TaCoTi intermetallic (space group P3m1, no. 156), on the lattice of TaCoMo
functional: AM05
magnetization M: 0.1 μB per atom

potassium lanthanum tin oxide KLaSn<sub>2</sub>O<sub>6</sub> (space group Fm-3m, no. 225)
functional: r2SCAN
Hill-averaged shear modulus G<sub>H</sub>: 100.3 GPa
polycrystalline Young's modulus (Hill): 252.2 GPa
c<sub>11</sub>: 329.2 GPa
c<sub>12</sub>: 95.42 GPa
c<sub>44</sub>: 90.55 GPa

vanadium molybdenum nitride VMoN<sub>2</sub> (space group P-6m2, no. 187), +2% biaxial strain in the (0001) plane, other dimensions held
functional: MACE-MPA-0 (machine-learned potential)
E(ε) − E(0): 16.61 meV per atom
⟨σ<sub>∥</sub>⟩ (tension positive): 13.21 GPa

Hf2TaC3 (space group C2/m)
functional: LDA
remark: doubtful: it includes the strain energy of another functional's geometry
ΔE relative to the C2/m ordered structure (50% unlike pairs): -1.302 meV per atom